{"formula": "interstitial O near the interface of amorphous HfO2 on amorphous InGa3Zn2O8", "case": "6.3 Å into the amorphous InGa3Zn2O8 from interface 1, bonded to 1 Ga + 1 O at charge +1, bonded to 1 Ga + 1 In + 2 Zn at charge -2", "xc": "TASK", "remark": "one site in one model; not converged with the cell's size; the same calculation in HSE06 missed its lab check", "transition level above valence band of amorphous InGa3Zn2O8 (0/-2) [eV]": 1.01}
{"formula": "Sn_Ga near the a-Al2O3/a-InGa3Zn2O8 interface", "case": "0.7 Å deep in the a-InGa3Zn2O8 layer measured from interface 1, bonded to 4 O", "xc": "HSE06", "remark": "one site in one model; one charge is only metastable; the glass itself may hold the carrier; this method missed its lab check", "transition level above valence band of amorphous InGa3Zn2O8 (+1/0) [eV]": 3.34, "transition level below conduction band of amorphous InGa3Zn2O8 (+1/0) [eV]": -0.48, "transition level above valence band of amorphous Al2O3 (+1/0) [eV]": 3.08, "transition level below conduction band of amorphous Al2O3 (+1/0) [eV]": 2.35}